Calculations on an In atom (bonded to 6 O at 2.08 to 2.34 Å) in a-In–Ga–Zn–O with cation ratio In:Ga:Zn = 4:2:3 (defect-free, quenched sample 4) with r2SCAN with semicore states (remark: such values missed their lab check, which had only other elements; a learned potential made the glass; the sign means little, as η is near 1) yield a ¹¹⁵In nuclear quadrupole coupling constant (C_Q) of 207 MHz.
With HSE06 on r2SCAN geometries, we obtain for an In atom (bonded to 7 O; to 6 O without the defect; 2.65 Å from the defect) at interstitial H (charge -1; as a hydroxyl; nearest metals Zn at 2.5 Å, Zn at 2.6 Å, In at 2.6 Å, In at 2.8 Å and Ga at 2.9 Å) in InGaZnO4 in the amorphous phase (remark: such values missed their lab check, which had only other elements; a learned potential made the glass; metals trap two of the electrons, and in HSE06 such forms are almost never as stable as charge +1; includes a lasting rearrangement of the glass) a ¹¹⁵In nuclear quadrupole coupling constant (C_Q) of 107 MHz.
With r2SCAN, we obtain for an In atom (bonded to 6 O; 3.81 Å from the defect) at an O vacancy holding one H (charge -1; as H on metal; the missing O was bonded to 3 In and 1 Zn; nearest metals In at 1.7 Å, Zn at 2.1 Å, In at 2.5 Å, In at 2.6 Å and In at 3.4 Å) in a-In–Ga–Zn–O with cation ratio In:Ga:Zn = 5:1:3 (remark: such values missed their lab check, which had only other elements; a learned potential made the glass; it may ionize in a larger cell; metals trap two of the electrons, and in HSE06 such forms are almost never as stable as charge +1) a ¹¹⁵In nuclear quadrupole coupling constant (C_Q) of -105 MHz and an EFG asymmetry parameter η of 0.64.
With r2SCAN with semicore states, we obtain for an In atom (bonded to 5 O at 2.08 to 2.17 Å) in In2O3 in the amorphous phase (defect-free, quenched sample 2) (remark: such values missed their lab check, which had only other elements; a learned potential made the glass) a ¹¹⁵In nuclear quadrupole coupling constant (C_Q) of 218 MHz.
Calculations on an In atom (with a share of the trapped electrons; neighbours O at 2.14, 2.15, 2.29 and 2.31 Å; nearest metal In at 2.80 Å; 5.02 Å from the defect) at interstitial H (charge -1; as a hydroxyl; nearest metals Ga at 2.4 Å, In at 2.6 Å, Zn at 2.9 Å, Ga at 3.1 Å and Ga at 3.3 Å) in a-In–Ga–Zn–O with cation ratio In:Ga:Zn = 1:1:2 with HSE06 on r2SCAN geometries (remark: such values missed their lab check, which had only other elements; a learned potential made the glass; metals trap two of the electrons, and in HSE06 such forms are almost never as stable as charge +1; includes a lasting rearrangement of the glass) yield a ¹¹⁵In nuclear quadrupole coupling constant (C_Q) of 341 MHz and an EFG asymmetry parameter η of 0.28.
With LAK on r2SCAN geometries, we obtain for an In atom (bonded to 6 O; 3.92 Å from the defect) at an O vacancy (charge 0; the missing O was bonded to 2 Ga and 1 Zn; nearest metals Ga at 1.4 Å, Ga at 1.5 Å, Zn at 2.1 Å, Ga at 2.8 Å and Ga at 3.7 Å) in a-In–Ga–Zn–O with cation ratio In:Ga:Zn = 2:1:1 (remark: such values missed their lab check, which had only other elements; a learned potential made the glass) a ¹¹⁵In nuclear quadrupole coupling constant (C_Q) of 137 MHz.
Calculations on an In atom (bonded to 6 O at 2.11 to 2.46 Å) in amorphous In-Ga-Zn oxide (In:Ga:Zn = 4:1:1) (defect-free, quenched sample 3) with r2SCAN (remark: such values missed their lab check, which had only other elements; a learned potential made the glass) yield a ¹¹⁵In nuclear quadrupole coupling constant (C_Q) of 262 MHz and an EFG asymmetry parameter η of 0.41.
Calculations on an In atom (bonded to 6 O at 2.09 to 2.34 Å) in a-InZnO (In:Zn = 5:1) (defect-free, quenched sample 1) with r2SCAN with semicore states (remark: such values missed their lab check, which had only other elements; a learned potential made the glass) yield a ¹¹⁵In nuclear quadrupole coupling constant (C_Q) of -154 MHz.
With r2SCAN with semicore states, we obtain for an In atom (bonded to 6 O at 2.11 to 2.34 Å) in amorphous In-Zn oxide (In:Zn = 2:1) (defect-free, quenched sample 1) (remark: such values missed their lab check, which had only other elements; a learned potential made the glass) a ¹¹⁵In nuclear quadrupole coupling constant (C_Q) of 210 MHz.
With LAK on r2SCAN geometries, we obtain for an In atom (bonded to 4 O; 3.33 Å from the defect) at an O vacancy holding two H (charge +2; as one H on metal and a hydroxyl; the missing O was bonded to 2 In and 2 Zn; nearest metals Zn at 2.0 Å, In at 2.1 Å, In at 2.6 Å, Zn at 3.0 Å and Zn at 3.0 Å) in a-InZnO (In:Zn = 1:2) (remark: such values missed their lab check, which had only other elements; a learned potential made the glass) a ¹¹⁵In nuclear quadrupole coupling constant (C_Q) of -142 MHz.
With LAK on r2SCAN geometries, we obtain for an In atom (bonded to 5 O; to 4 O without the defect; 2.88 Å from the defect) at interstitial H (charge -1; as a hydroxyl; nearest metals In at 2.6 Å, Zn at 2.6 Å, In at 2.6 Å, Zn at 2.7 Å and In at 2.9 Å) in a-InZnO (In:Zn = 1:1) (remark: such values missed their lab check, which had only other elements; a learned potential made the glass; it may ionize in a larger cell; metals trap two of the electrons, and in HSE06 such forms are almost never as stable as charge +1) a ¹¹⁵In nuclear quadrupole coupling constant (C_Q) of 269 MHz.
With r2SCAN, we obtain for an In atom (bonded to 6 O; 3.67 Å from the defect) at interstitial H (charge -1; as H on metal; nearest metals In at 1.8 Å, In at 2.1 Å, In at 2.8 Å, In at 2.8 Å and In at 2.8 Å) in a-In–Ga–Zn–O with cation ratio In:Ga:Zn = 10:1:1 (remark: such values missed their lab check, which had only other elements; a learned potential made the glass; usually not the lowest form at this charge; the sign means little, as η is near 1) a ¹¹⁵In nuclear quadrupole coupling constant (C_Q) of -180 MHz and an EFG asymmetry parameter η of 0.91.